DFT results

With RPBE//rev-vdW-DF2, we obtain for the H-transfer step from adsorbed MoO(OH)I$_2$ to the Mo(110) surface, MoO(OH)I$_2$* → MoO$_2$I$_2$* + H* (remark: this method puts whole depositions too far uphill) a Δ$_r$E for separately adsorbed species of -1.06 eV.

With PBEsol, we obtain for the Σ35 (513)[11-2] symmetric tilt grain boundary in rock-salt ZrN (remark: not checked against measurements) a grain boundary energy per unit area of 2.448 J/m².

Calculations on wurtzite AlN with 16.7% Mg and 8.33% V on the cation sublattice (unstressed, disorder represented by a single Al$_{36}$Mg$_8$V$_4$N$_{48}$ quasirandom cell) with HSE06 yield a piezoelectrically stiffened longitudinal sound velocity along the c axis of 9.95 km/s.

With HSE06, we obtain for $\mathrm{H_{i}}$-$\mathrm{V_{Sn}}$ in rutile tin dioxide (P4$_2$/mnm, No. 136) (ground-state structure at each charge state q) (remark: not checked against measurements) a (2-/3-) level relative to the valence band maximum of 2.14 eV, a rate of change with pressure of E$_T$ − E$_V$ for the (-2/-3) level of 7 meV/GPa and a ∂(E$_{CBM}$ − ε(-2/-3))/∂P of 48 meV/GPa.

Calculations on the reaction Ru(tmm)(CO)3 → Ru(CO)3* + tmm* (Ru(tmm)(CO)3 = tricarbonyl(trimethylenemethane)ruthenium) at a full inhibitor layer of 1-octanethiol (bound by OctSH → C8H17S* + ½ H2; 6.1 per nm²), less one molecule per cell, on bare copper(111) (1.48 nm² surface unit cell) with r²SCAN+rVV10 (remark: not checked against measurements; from a constrained structure, not a true saddle; the inhibitors move aside, over an unknown barrier) yield a transition-state energy relative to the separated reactants of 2.80 eV, a reaction barrier from the adsorbed state of 3.38 eV and a transition-state destabilization by the inhibitor (positive if raised), inhibited minus uninhibited surface at their respective best sites of 3.33 eV.

With transition-state theory on r²SCAN+rVV10, we obtain for the etch step *Ga + *OH + HF(g) + H2O(g) → *Ga-F + H2O(g) + H2O(g) (HF turning OH into H2O, with H2O as the proton's relay) on (0001) surface of GaN with three quarters of the topmost gallium atoms capped by OH and the remainder by H$_2$O (surface unit cell of 1.05 nm²) (remark: not checked against measurements; a barrierless path may exist; a lower path may exist; other bonds change too; the polar slab has an unscreened field; the products lie above the transition state; the surface is metastable, as it has a lower form) a log10(k/s⁻¹) from the adsorbed state at 25 °C of 5.2, a log10(k/s⁻¹) from the adsorbed state at 250 °C of 8.6 and a log10(k/s⁻¹) from the adsorbed state at 600 °C of 10.4.

Calculations on transition state 2 of the aqueous-phase In(OH)$_2$(H$_2$O)-NHIn(OH)$_2$(H$_2$O) + HCl reaction (In–N scission, cluster model of InN) (3 further explicit waters, etchant at 1 mol/L, its parts already together, a path on which the metal first binds the new group; at this point: In-N breaks) with B3LYP-D4/C-PCM yield an In–N(leaving group) distance of 3.247 Å and an absolute value of the imaginary frequency of 103 cm⁻¹.

With rev-vdW-DF2, we obtain for F atom transfer from adsorbed SiFI3 to the Si-terminated Mo3Si(110) surface, leaving SiI3* a F-Si separation at the saddle point for the dissociating bond of 2.54 Å, a ν‡ (magnitude of the imaginary frequency, fixed slab) of 130 cm⁻¹, a total net Bader charge of the adsorbed species in the TS geometry of -0.91 e and a ZPE(TS) − ZPE(reactant state) of -0.04 eV.

Calculations on the gas-phase reaction WEtF5 → WF5 + Et with a collision-limit estimate on r²SCAN-D4//PBE0-D3(BJ) (remark: not checked against measurements) yield a maximum possible log10 k∞ at 200 °C, k∞ in s⁻¹ of -1.9, a maximum possible log10 k∞ at 300 °C, k∞ in s⁻¹ of 2.0 and a maximum possible log10 k∞ at 400 °C, k∞ in s⁻¹ of 4.7.

Calculations on NO adsorbed on bare NiAl(110) (coverage 1.08 per nm², intact) with r²SCAN+rVV10 yield a Bader charge on the adsorbate (net, positive for electron loss) of -1.92 e, an adsorption-induced work function change of 0.09 eV and an unsigned net spin moment of the adsorbate by Hirshfeld population analysis of 0.00 μB.

With r²SCAN molecular dynamics, we obtain for the recoil ejection of N from the surface of bare AlN(10-10) (kick 50° from the outward normal at a random open azimuth to the N atom, which has 3 N-Al bonds to the surface and is outermost, 0.93 nm² cell at 0 K) (remark: not checked against measurements; from the kinematics of one elastic head-on hit from behind, so not a sputtering threshold) a lowest helium ion kinetic energy that can impart the threshold recoil of 14.9 eV, a lowest neon ion kinetic energy that can impart the threshold recoil of 10.7 eV, a lowest argon ion kinetic energy that can impart the threshold recoil of 13.4 eV, a lowest krypton ion kinetic energy that can impart the threshold recoil of 21.0 eV, a lowest xenon ion kinetic energy that can impart the threshold recoil of 29.6 eV and a lowest primary electron energy able to impart the threshold recoil of 62.1 keV.

Calculations on a Zn atom (bonded to 4 O; 3.84 Å from the defect) at an O vacancy holding one H (charge -1; as H on metal; the missing O was bonded to 2 In and 2 Zn; nearest metals Zn at 2.0 Å, Zn at 2.1 Å, In at 2.1 Å, In at 2.3 Å and In at 3.7 Å) in amorphous 5:1:6 indium-gallium-zinc oxide with HSE06 on r²SCAN geometries (remark: such values missed their lab check; a learned potential made the glass; metals trap two of the electrons, and in HSE06 such forms are almost never as stable as charge +1; includes a lasting rearrangement of the glass) yield a ⁶⁷Zn quadrupolar coupling constant C_Q of -21.8 MHz.